DFT-PBE predicts that Na2ClI in Amm2 (remark: doubtful) has a m_h* (harmonic average over directions) of 0.843 m0.

r2SCAN+rVV10 gives magnesite (magnesium carbonate) ((11-20) plane strained biaxially by +3%) (remark: doubtful) a m_h* (harmonic average over directions) of 3.125 m0.

PBE+D3(BJ) predicts that Ge5SiP6 in Cm (-1.2% [100] uniaxial strain) (remark: doubtful: the gap is so narrow that the bands may be inverted) has a m_h* (harmonic average over directions) of 0.224 m0.

PW91 predicts that CaCN2 (calcium cyanamide) in R-3m ([0001]–[1-100] shear strain: +4.5%) has a m_h* (harmonic average over directions) of 0.906 m0.

DFT-PBE predicts that Ba3Ti2O7 in Fmm2 ((001) plane strained biaxially by +1%) (remark: doubtful) has a m_h* (harmonic average over directions) of 1.387 m0.

DFT-PBE gives Ba2SrTi3O9 in Cm (remark: doubtful) a m_h* (harmonic average over directions) of 1.470 m0.

DFT-PBEsol predicts that InAl2GaPAs3 in Pm (+1.5% (001) biaxial strain, out-of-plane dimension fixed) (remark: doubtful) has a m_h* (harmonic average over directions) of 0.148 m0.

TPSS predicts that W2MoO9 in P-3m1 (remark: doubtful) has a m_h* (harmonic average over directions) of 1.657 m0.